Compound	Symmetry	System	Theory	Remark	Result
Si-I	-	B–Au defect pair (B<sub>Si</sub>–Au<sub>Si</sub>), total spin moment of 2 μB in the 0 charge state and 3 μB in the -1 charge state	DFT (r2SCAN)	the spin is unsure; the pair isn't bound at some charges; such values missed their lab check	luminescence band width at 0 K for capture of an electron by the defect with charge 0 0.09 eV; luminescence band width at 0 K for capture of a hole by the defect with charge -1 0.05 eV
TiSi<sub>2</sub>	Fddd	random distribution of W on the Ti sublattice, concentration 19% on the titanium sublattice, 6.2 per 100 sites overall	r2SCAN on PBEsol geometries	-	estimated relative weight of Ti states in the Fermi-level PDOS 67 %; estimated relative weight of Si states in the Fermi-level PDOS 17 %; estimated relative weight of W states in the Fermi-level PDOS 16 %
H interstitial in an amorphous Sn-Zn mixed oxide (Sn:Zn = 1:1 by moles of metal)	-	q = -1, H–Zn = 1.74 Å, H–Sn = 1.77 Å, nearest O at 2.40 Å from H	DFT (r2SCAN)	a learned potential made the glass; this method's wavenumbers just missed their lab check	highest harmonic vibrational frequency of H 1921 cm^-1; net charge on H by Bader partitioning -0.45 e
corundum (Al<sub>2</sub>O<sub>3</sub>)	-	Ga–Ga defect pair (Ga<sub>Al</sub>–Ga<sub>Al</sub>), spin-1/2 center with charge -1 and roughly C1 symmetry	PBEsol on HSE06 geometries	this charge is never the stable one	net unpaired spin on all aluminum atoms combined 0.07 electrons; net unpaired spin on all gallium atoms combined 0.37 electrons; net unpaired spin on all oxygen atoms combined 0.56 electrons
α-cristobalite SiO2(101) with 4.9 single silanols per nm²	-	band of the rock of CH3 bonded to N (mixed with the antisymmetric N-C stretch of CH3 bonded to N; the 3rd highest in wavenumber of 3 such; 2 modes per cell) at the reacting site after the step Zr-O-H* + Hf(NMe2)4 → Zr-O-Hf(NMe2)3* + HNMe2 (earlier: ZrCl4 binds at O-H and loses Cl as HCl, then H2O replaces the grafted group's Cl with OH, releasing HCl (three times)), 1.6 nm² cell	r2SCAN+rVV10	not checked against measurements; the product may have lower forms	absolute IR intensity A per cell (E-field perpendicular to the surface) 7.1 km/mol
O interstitial near the interfaces of HfO<sub>2</sub> on SiO<sub>2</sub> on Si(001)	-	0.1 Å into the amorphous SiO2 from interface 2, the first interface of SiO2 with HfO2, bonded to 1 Hf + 1 O + 1 Si at charge 0, bonded to 1 Hf + 1 Si at charge -2, Fermi level at the VBM of Si, against O2 molecules	DFT (r2SCAN)	one site in one model; the defect moves or rebonds away from this site; its depth differs with its charge; not checked against measurements	formation energy of the defect with charge q = -2 -2.57 eV
β-Ga<sub>2</sub>O<sub>3</sub>	C2/m	Mg–C defect pair (Mg<sub>Ga</sub>–C<sub>O</sub>), defect charge +2, electron spin 1/2, O site with 3 O–Ga bonds averaging 1.91 Å and Ga site with 6 Ga–O bonds averaging 2.00 Å, symmetry approx. C1	r2SCAN on HSE06 geometries	-	net unpaired spin on all carbon atoms combined 0.66 electrons; net unpaired spin on all gallium atoms combined 0.08 electrons; net unpaired spin on all magnesium atoms combined 0.01 electrons; net unpaired spin on all oxygen atoms combined 0.26 electrons
reaction Ru(C2H5)Cp(CO)2* + O* → Ru(C2H4)Cp(CO)2* + OH* on Ru(0001) precovered with 7.5 O per nm²	-	supercell area of 1.59 nm²	harmonic transition-state theory on rev-vdW-DF2	this method missed its lab check on clean surfaces' barriers; an adsorbed state may be short-lived; may be too fast, as any rise to the separated fragments isn't counted	log10 of the site-normalized forward rate constant in s⁻¹ at unit coverages, 200 °C -5.1; log10 of the site-normalized forward rate constant in s⁻¹ at unit coverages, 300 °C -1.9; log10 of the site-normalized forward rate constant in s⁻¹ at unit coverages, 400 °C 0.4
the reaction COOH* → CO* + OH* on Si-terminated HfSi(210) (axes b < c < a)	-	-	rev-vdW-DF2	this method missed its lab check	activation energy from the adsorbed reactant 0.24 eV
SiO<sub>2</sub> on 4H-SiC(0001) and (000-1)	-	C atom (bonded to 4 Si at 1.79 to 1.86 Å; 2.8 Å from the defect's centre; 1.6 Å into the 4H-SiC from the interface at the Si face (0001) of 4H-SiC) at interstitial H (charge 0; spin moment 1 μB; 1.2 Å into the amorphous SiO2 from the interface at the Si face (0001) of 4H-SiC) in a stack	PBEsol ΔSCF on HSE06 geometries	atoms' shifts narrowly missed their lab check; one small model of the interface; the mean of any spin-split line	XPS binding-energy shift of C 1s from the same atom's defect-free value 0.60 eV
β-Si<sub>3</sub>N<sub>4</sub>(10-10) surface terminated with 4.5 NH<sub>2</sub> and 4.5 NH per nm²	-	band of the Si-N stretch of NH2 bonded to Si (2 modes per cell) at the reacting site before the step N-H* + SiMe3(NMe2) → N-SiMe3* + HNMe2, 1.3 nm² surface cell	DFT (PBEsol)	-	mean bond distance of the stretching bonds 1.738 Å
Si(111)–Si<sub>3</sub>N<sub>4</sub> interface	-	N atom (bonded to 3 Si at 1.71 to 1.76 Å; 3.9 Å from the defect's centre; 4.3 Å into the amorphous Si3N4 from the interface) at an N vacancy (charge +1; 3.6 Å into the amorphous Si3N4 from the interface) in a stack	hybrid DFT (HSE06)	one small model of the interface; atoms move off their sites	IAO partial charge on N in the ground state -1.11 e
atomic H adsorbed on Al-terminated γ-TiAl(110) precovered with 13.9 N per nm²	-	supercell area of 1.37 nm²	rev-vdW-DF2	the surface itself rearranges; the layer has a lower arrangement that the search missed; may include a further rebuilding of the surface	adsorption-induced work function change -0.16 eV; wavenumber of the stiffest harmonic adsorbate mode 1318 cm^-1
a-C:H network whose H atomic fraction is 36% (represented by C<sub>96</sub>H<sub>54</sub>)	-	reaction C=C + NH3 → C(NH2)-CH of one molecule with one C=C bond, typical C=C bond (1.32 Å) whose attacked C has 3 C neighbours and whose other C has 3 C neighbours angled at 116° and 126° to the bond	PBE0-D3(BJ) on r2SCAN+rVV10 geometries	not checked against measurements; the glass is a bond-switching model	energy of the molecular precursor state relative to the gas-phase molecule plus the empty glass -0.40 eV
Cu	Fm-3m	ordered substitutional alloy with Al occupying 1/16 of the Cu sites, Cu<sub>15</sub>Al (neutral, Im-3m), loaded in tension along [110] with the transverse and shear stresses relaxed	DFT (r2SCAN)	-	lateral strain ε<sub>lat</sub> parallel to [001] at 1% axial extension -0.9 %; lateral strain ε<sub>lat</sub> parallel to [001] at 2.5% axial extension -2.2 %; lateral strain ε<sub>lat</sub> parallel to [001] at 5% axial extension -4.6 %; lateral strain ε<sub>lat</sub> parallel to [001] at 6.2% axial extension -6.1 %; lateral strain ε<sub>lat</sub> parallel to [001] at 6.9% axial extension -6.9 %; lateral strain ε<sub>lat</sub> parallel to [001] at 7.5% axial extension -7.5 %
SiH4 adsorbed on Ni-terminated δ-Ni2Si(100) (axes b < a < c) precovered with 5.7 CO per nm²	-	1.05 nm² cell	rev-vdW-DF2	this method missed its lab check on clean surfaces; the layer rearranges into a higher form than its reference, and a lower one may exist; it may split as it lands	E<sub>ad</sub> (negative = bound) -1.33 eV; shift in adsorption energy vs. the clean surface (positive if weaker) 0.37 eV
GeO<sub>2</sub> (amorphous)	-	reaction Ge-O + HCl → Ge-Cl + H-O of one molecule with one Ge-O bond, single reaction site picked for a low TS: breaking bond 1.75 Å, first shell of attacked Ge 4 O, first shell of leaving O 2 Ge, angle at leaving atom 119°	PBE0-D3(BJ) on r2SCAN+rVV10 geometries	barely checked against measurements; a learned potential made the glass; other bonds change too; probably about 0.2 eV too low, to judge by coupled cluster on molecules; the highest of 3 saddles; a higher saddle may lie on the way	E(TS) − E(free molecule) − E(empty glass) 0.12 eV; transition-state energy above the molecule's lowest state beside the bond 0.56 eV
reaction of the HF<sub>2</sub>⁻ anion with In(OH)F(H<sub>2</sub>O)–OIn(OH)<sub>2</sub>(H<sub>2</sub>O) (model compound for In<sub>2</sub>O<sub>3</sub>) that cleaves the In–O linkage in water	-	microsolvated by 3 extra waters, 1 mol/L etchant, metal binds the entering ligand first	PBE0-D3(BJ)/SMD//B3LYP-D4	this method missed its lab check; the metal has fewer neighbors than in many solids, so may react far more easily than its film; the metal may hold too few waters; ωB97M-V's barriers on metals are below measured ones; forms with a further bridge, which can be much lower, were left out	lg(k/s⁻¹) per bond from Eyring theory at 25 °C and c(etchant) = 1 mol/L 4.9
sellaite (MgF<sub>2</sub>)	-	Rh replacing Mg (Rh<sub>Mg</sub>)	hybrid DFT (HSE06)	-	luminescence band width at 300 K for capture of an electron by the defect with charge +1 1.01 eV
Si2N2O	Cmc21	Ge on Si's site, net spin 0 μB at charge 0 and 1 μB at charge -1	hybrid DFT (HSE06)	one charge is never the lowest (negative U)	transition level ε(0/-) measured from the VBM 6.01 eV; transition level ε(0/-) measured down from the CBM 0.58 eV
parallel-plate capacitor of wurtzite-type Al<sub>0.67</sub>Sc<sub>0.33</sub>N(0001) with both Pt(111) plates grounded	-	8 cation planes thick, ordered alloy with zigzag chains of the rarer cation, fcc Pt strained to fit the film, abrupt single-domain model, polarized from bottom to top, with one added H atom in the layer of cation plane 4 from the bottom, one per 55 Å², neutral cell	LDA on r2SCAN+rVV10 geometries	not checked against measurements	formation energy of the added H, relative to H<sub>2</sub> at 0 K, uncorrected 0.30 eV
Σ3 (111)[1-10] symmetric tilt CSL boundary in CsCl-type IrAl with Ir substituted by S	-	solute at the most compressed Ir site of the GB, 1 atom per 0.62 nm²	DFT (r2SCAN)	not checked against measurements; the solute relaxes over 1 Å off that site	segregation energy from substitutional solution in the IrAl bulk (negative when the solute is bound) -1.13 eV
gas-phase ion-pair formation e⁻ + IrCp(vtms)(CO) → IrCp(vtms)⁻ (rearranged) + CO⁺ + e⁻	-	vtms: vinyltrimethylsilane	r2SCAN-D4//ωB97X-D3(BJ)	not checked against measurements	thermochemical reaction threshold ΔE(0 K) 15.44 eV
interstitial H in amorphous In-Ga-Sn-Zn oxide (In:Ga:Sn:Zn = 2:1:1:2)	-	145-atom sample no. 6, Fermi level at the conduction band minimum, against ½H2	HISS	a learned potential made the glass; the activation energy is too high, to judge by measurements on In-Ga-Zn oxides	ΔE<sub>f</sub>(min) + ΔE<sub>m</sub>(long-range) for charge state +1 0.47 eV
amorphous InGaO_x (In/Ga = 2/1)	-	O atom (bonded to 4 In at 2.17 to 2.24 Å), quenched, defect-free, sample ID 3	r2SCAN with semicore states	such values missed their lab check; a learned potential made the glass	nuclear quadrupole coupling constant C_Q of ¹⁷O -2.95 MHz
ZrO<sub>2</sub>, tetragonal, S.G. P42/nmc, cation sites 12.5% Sc and 6.25% Mo	-	unstressed, disorder represented by a single Zr<sub>26</sub>Sc<sub>4</sub>Mo<sub>2</sub>O<sub>64</sub> quasirandom cell	DFT (LDA)	not checked against measurements	tr(ε<sub>∞</sub>)/3 5.69
monoclinic HfO<sub>2</sub>	-	Sn–F defect pair (Sn<sub>Hf</sub>–F<sub>O</sub>), charge 0, spin 1/2, on the O site with 3 Hf at a mean 2.08 Å, about C1 symmetry, nucleus: Sn with 5 O at 2.05 to 2.32 Å and 1 F at 2.34 Å, part of the defect and with the most spin	PBEsol on HSE06 geometries	this charge is never the stable one	Voronoi spin population of the atom 0.366 electrons
solid Hf(C5H9N2)4 (C5H9N2 has SMILES CC(=N)C=C(C)[NH-])	-	hypothetical molecular crystal isostructural with its zirconium counterpart, space group P21/c, 8 formula units per primitive cell	rev-vdW-DF2	this method missed its lab check on differences between like compounds; this functional's sublimation energies depend on the pseudopotentials	energy of sublimation in the static-lattice approximation 168.4 kJ/mol; Δ<sub>sub</sub>H at 298 K (approximated by static Δ<sub>sub</sub>E − 2RT) 163.4 kJ/mol; E(unrelaxed isolated molecule) − E(crystal per molecule) 178.7 kJ/mol; negative of the intramolecular strain energy in the crystal -10.3 kJ/mol
amorphous In2O3	-	O atom (bonded to 4 In; 3.77 Å from the defect) at interstitial H (charge +1; as a hydroxyl; nearest metals In at 2.4 Å, In at 2.6 Å, In at 2.7 Å, In at 2.9 Å and In at 3.0 Å)	LAK on r2SCAN geometries	such values missed their lab check; a learned potential made the glass	nuclear quadrupole coupling constant C_Q of ¹⁷O 1.51 MHz
RuTi	Pm-3m	Mn migration by the vacancy mechanism, on Ru's site, paired with a vacancy of Ru	optB86b-vdW on r2SCAN geometries	not checked against measurements	solute–vacancy binding enthalpy at 0 K (positive when the pair is bound) -0.03 eV
antiparallel bilayer of CdI2-type ZnCl2 in AbC CbA stacking	-	site order: bottom to top, uppercase = anion	DFT (LDA)	not checked against measurements	E − E(AbC AcB) 35.24 meV per unit cell; vdW gap d<sub>vdW</sub> (atomic plane to atomic plane) 3.570 Å
hydroxylated bixbyite Y2O3(111), with 3.1 bridging OH per nm²	-	band of the bend of OH bonded to three Y (the lower in wavenumber of 2 such; 2 modes per cell) at the reacting site before the step O-H* + MoO2Cl2 → O-MoO2Cl* + HCl, 1.9 nm² cell	rev-vdW-DF2	not checked against measurements	absolute IR intensity A per cell (E-field perpendicular to the surface) 2.1 km/mol